- FeTlSe2 in C2/m: r2SCAN+rVV10 and HSE06 static dielectric constant ε_0 21.1
- Cu2BiYO2S2 in P4mm: r2SCAN static dielectric constant ε_0 35.8
- double perovskite TaGaCa2O6: r2SCAN static dielectric constant ε_0 24.2 [measured: TaGaCa2O6 (complex perovskite): static permittivity = 25 (at microwave frequency)]
- Y3AlSe6 in Cmc21: r2SCAN and r2SCAN+rVV10 static dielectric constant ε_0 12.7